bare α-Al2O3(0001), surface Al atom (bonded to 3 O, and to N of the adsorbate; 0.4 Å above the adsorbate-free surface's top heavy atom) beside intact adsorbed SiH3(NiPr2), coverage 0.73 per nm² / r2SCAN on r2SCAN+rVV10 geometries (remark: at best metastable, as a reacted form is lower) / Bader charge of Al (ground state) 2.46 e / Bader charge of Al (with the core hole, counting its charge) 2.91 e